Q: What does r²SCAN give for Sc₈Si in #139 (constrained to the Hf₈Si lattice)?
A: The density of states within about 0.2 eV of the Fermi energy is 1.589 states/eV per atom, the Voigt–Reuss–Hill shear modulus is 30.83 GPa, the VRH Young's modulus is 82.02 GPa, the C11 is 130.2 GPa, the C12 is 42.42 GPa and the C13 is 70.51 GPa.

Q: What does PBEsol give for Al₃AgBa in #107?
A: The density of states within about 0.2 eV of the Fermi energy is 0.465 states/eV per atom, the Voigt–Reuss–Hill shear modulus is 34.64 GPa, the VRH Young's modulus is 87.14 GPa, the C11 is 106.6 GPa, the C12 is 22.12 GPa and the C13 is 48.48 GPa.

Q: What does vdW-DF2 give for NiPtIr₂ in #25?
A: The density of states within about 0.2 eV of the Fermi energy is 1.217 states/eV per atom and the mean magnitude of the group velocity on the Fermi surface is 3.155 10⁵ m/s.

Q: What does r²SCAN give for hcp iron (ε_[1-100] = +1%, uniaxial)?
A: The density of states within about 0.2 eV of the Fermi energy is 1.147 states/eV per atom, the mean magnitude of the group velocity on the Fermi surface is 3.731 10⁵ m/s, the strain energy Es is 1.660 meV per atom and the applied uniaxial stress (σ > 0 for tension) is 5.101 GPa.